Computed values

formula & symmetry & case & method & remark & result \\
\hline
Hg$_{7}$S$_{5}$Se$_{2}$ & No. 160 & - & Stillinger-Weber (force field) & - & lowest optical phonon at the zone centre (negative if imaginary) 21.53 cm⁻¹ \\
PtCo$_{2}$ & No. 63 & - & EAM (force field) & - & lowest optical phonon at the zone centre (negative if imaginary) 102.3 cm⁻¹ \\
Sc4SiSe3 & I4/mmm & - & PET-OMAD-S (machine-learned potential) & - & lowest optical phonon at the zone centre (negative if imaginary) 90.90 cm⁻¹ \\
PbO$_{2}$ (lead dioxide) & No. 58 & at 3 GPa & MACE-MPA-0 (machine-learned potential) & doubtful & lowest optical phonon at the zone centre (negative if imaginary) 32.16 cm⁻¹ \\
CdHgZn$_{2}$Te$_{4}$ & No. 82 & - & r²SCAN & - & lowest optical phonon at the zone centre (negative if imaginary) 33.48 cm⁻¹; mean lattice thermal conductivity at 300 K 2.189 W/(m K); lattice thermal conductivity across the c axis at 300 K 2.264 W/(m K); lattice thermal conductivity along the c axis at 300 K 2.041 W/(m K); mean lattice thermal conductivity at 300 K with a single isotope of each element 2.208 W/(m K) \\
NbCo$_{3}$Al$_{2}$ & No. 123 & - & SevenNet-0 (machine-learned potential) & - & lowest optical phonon at the zone centre (negative if imaginary) 76.66 cm⁻¹ \\
W$_{2}$Re & No. 65 & - & PET-OMat-S (machine-learned potential) & - & lowest optical phonon at the zone centre (negative if imaginary) 57.43 cm⁻¹ \\
Pt$_{3}$Zn$_{2}$Al & No. 65 & - & PET-OMat-S (machine-learned potential) & - & lowest optical phonon at the zone centre (negative if imaginary) -35.56 cm⁻¹ \\